First-principles data

formula  system  method  deformation energy of the surface [eV]  deformation energy of the adsorbate [eV]  interaction energy of the deformed adsorbate and surface [eV]  nonlocal dispersion term of the adsorption energy [eV]
Zr(NEtMe)4 adsorbed on fluorinated α-Al2O3(0001), with 15.3 bridging F per nm²  coverage 0.73 per nm², intact  r2SCAN+rVV10  0.00  0.08  -0.76  -0.64
ZrCp(NMe2)3 adsorbed on bare Cu(111)  coverage 0.67 per nm², intact  r2SCAN+rVV10  0.64  1.00  -3.37  -1.21